orthorhombic TaNbAsSb [Pmm2] by PBEsol => volume 18.9 Å³ per atom